Simulation summary

When monoclinic Cl₂I₄K₂Re (C2/m) is calculated with r2SCAN+rVV10 shifted to the HSE06 gap, the refractive index at long wavelengths is 2.13, the electronic permittivity is 4.53, the refractive index at 589 nm is 2.33, the birefringence at long wavelengths is 0.211, the birefringence at 589 nm is 0.359 and the onset of direct absorption at 1 per μm is 2.52 eV.

When tetragonal AcClTe (P4/nmm) is calculated with r2SCAN+rVV10 shifted to the HSE06 gap, the refractive index at long wavelengths is 2.52, the electronic permittivity is 6.34, the refractive index at 589 nm is 2.72, the birefringence at long wavelengths is 0.134, the birefringence at 589 nm is 0.231 and the onset of direct absorption at 1 per μm is 2.23 eV.

When triclinic C₂₆H₂₂CuN₄O₁₀ (P1̄) is calculated with r2SCAN+rVV10 shifted to the HSE06 gap, the refractive index at long wavelengths is 1.73, the electronic permittivity is 2.98, the refractive index at 589 nm is 1.76, the birefringence at long wavelengths is 0.254, the birefringence at 589 nm is 0.278 and the Abbe number is 28.

When orthorhombic C₁₂H₁₂NaO₁₂Yb (C222₁) is calculated with r2SCAN+rVV10 shifted to the HSE06 gap, the refractive index at long wavelengths is 1.60, the electronic permittivity is 2.56, the refractive index at 589 nm is 1.62, the birefringence at long wavelengths is 0.158, the birefringence at 589 nm is 0.172 and the Abbe number is 48.

When trigonal Bi₄Mg₅Sr (P3̄m1) is calculated with r2SCAN+rVV10 shifted to the HSE06 gap, the refractive index at long wavelengths is 3.58, the electronic permittivity is 12.8, the refractive index at 589 nm is 4.42, the birefringence at long wavelengths is 0.142, the birefringence at 589 nm is 0.110 and the onset of direct absorption at 1 per μm is 0.91 eV.

When rhombohedral BiInS₂ (R3m) is calculated with r2SCAN shifted to the HSE06 gap + SOC, the refractive index at long wavelengths is 4.33, the electronic permittivity is 18.7, the refractive index at 589 nm is 4.03, the birefringence at long wavelengths is 0.152, the birefringence at 589 nm is 0.210 and the onset of direct absorption at 1 per μm is 0.34 eV.

We ran r2SCAN+rVV10 shifted to the HSE06 gap on triclinic C₁₂H₁₀Br₃N₃O₂ (P1̄) and found that its refractive index at long wavelengths is 1.99, its electronic permittivity is 3.97, its refractive index at 589 nm is 2.07, its birefringence at long wavelengths is 0.647, its birefringence at 589 nm is 0.845 and its onset of direct absorption at 1 per μm is 2.02 eV.

When monoclinic CrCs₂CuS₄ (C2/c) is calculated with r2SCAN+rVV10 shifted to the HSE06 gap, the refractive index at long wavelengths is 2.31, the electronic permittivity is 5.34, the refractive index at 589 nm is 2.65, the birefringence at long wavelengths is 0.202, the birefringence at 589 nm is 0.239 and the onset of direct absorption at 1 per μm is 1.49 eV.

We ran r2SCAN shifted to the HSE06 gap on monoclinic Ag₃F₆Ru (P2₁/c) and found that its refractive index at long wavelengths is 1.80, its electronic permittivity is 3.24, its refractive index at 589 nm is 1.87, its birefringence at long wavelengths is 0.003, its birefringence at 589 nm is 0.040 and its onset of direct absorption at 1 per μm is 2.50 eV.

When tetragonal Ce₂O₂Te (cerium oxytelluride) (I4/mmm) is calculated with r2SCAN shifted to the HSE06 gap, the refractive index at long wavelengths is 2.34, the electronic permittivity is 5.47, the refractive index at 589 nm is 2.46, the birefringence at long wavelengths is 0.080, the birefringence at 589 nm is 0.073 and the onset of direct absorption at 1 per μm is 2.73 eV.

When hexagonal Cs₂Ni₃S₄ (P6₃/mmc) is calculated with r2SCAN+rVV10 shifted to the HSE06 gap, the refractive index at long wavelengths is 2.35, the electronic permittivity is 5.54, the refractive index at 589 nm is 2.56, the birefringence at long wavelengths is 0.160, the birefringence at 589 nm is 0.176 and the onset of direct absorption at 1 per μm is 2.79 eV.

We ran r2SCAN+rVV10 shifted to the HSE06 gap on monoclinic C₈H₈S₄ (P2₁/c) and found that its refractive index at long wavelengths is 2.04, its electronic permittivity is 4.15, its refractive index at 589 nm is 2.20, its birefringence at long wavelengths is 0.303, its birefringence at 589 nm is 0.430 and its onset of direct absorption at 1 per μm is 2.65 eV.